Calculated properties

BaGa2HfCl8 (P2/m) was studied in r2SCAN+rVV10, where its magnitude of CQ(Ga) equals 15.2 MHz, its highest Ga NQR frequency equals 8.00 MHz, its electric field gradient Vzz at Hf equals -17.3 ×10²¹ V/m², its EFG asymmetry parameter η at the Hf site equals 0.30, its magnitude of CQ(Hf) equals 1410 MHz and its highest Hf NQR frequency equals 299 MHz.
Within r2SCAN+U, SrCoWO₆ (#5) is found to have a magnitude of CQ(Co) of 155 MHz, a highest Co NQR frequency of 33.0 MHz, an electric field gradient Vzz at W of 13.3 ×10²¹ V/m² and an EFG asymmetry parameter η at the W site of 0.08.
SrCu4Ga4 (I4/m) was studied in r2SCAN meta-GGA, where its magnitude of CQ(Cu) equals 20.4 MHz, its highest Cu NQR frequency equals 10.2 MHz, its electric field gradient Vzz at Ga equals -4.41 ×10²¹ V/m², its EFG asymmetry parameter η at the Ga site equals 0.16, its magnitude of CQ(Ga) equals 18.2 MHz and its highest Ga NQR frequency equals 9.15 MHz.
Within r2SCAN+rVV10, CsAg₂Br₂Cl (#63) is found to have a magnitude of CQ(Cl) of 8.74 MHz and a highest Cl NQR frequency of 4.52 MHz.
LaMnGa₆ (#123) was studied in r2SCAN meta-GGA, where its magnitude of CQ(Mn) equals 28.4 MHz and its highest Mn NQR frequency equals 8.52 MHz.
Within r2SCAN meta-GGA, Ca₄CoNi₂C₅ (#12) is found to have a magnitude of CQ(Ni) of 34.3 MHz and a highest Ni NQR frequency of 17.4 MHz.
Within r2SCAN+rVV10, KLaMgBr₆ (#163) is found to have a magnitude of CQ(La) of 19.4 MHz, a highest La NQR frequency of 4.15 MHz, an electric field gradient Vzz at Mg of -0.129 ×10²¹ V/m², an EFG asymmetry parameter η at the Mg site of 0.00, a magnitude of CQ(Mg) of 0.620 MHz and a highest Mg NQR frequency of 0.186 MHz.
Within r2SCAN meta-GGA, Zn₂GaAl₄ (#166) is found to have a magnitude of CQ(Ga) of 8.66 MHz and a highest Ga NQR frequency of 4.33 MHz.
Sn₂SeCl₂ (#166) was studied in r2SCAN+rVV10, where its magnitude of CQ(Cl) equals 4.28 MHz and its highest Cl NQR frequency equals 2.14 MHz.
VRhGa (#189) was studied in r2SCAN meta-GGA, where its magnitude of CQ(Ga) equals 34.0 MHz and its highest Ga NQR frequency equals 17.0 MHz.
RbNiRhCl₆ (#149) was studied in r2SCAN+U+rVV10, where its magnitude of CQ(Cl) equals 31.5 MHz and its highest Cl NQR frequency equals 17.7 MHz.
AcMnAsO₆ (#149) was studied in r2SCAN+U, where its magnitude of CQ(O) equals 5.09 MHz and its highest O NQR frequency equals 1.35 MHz.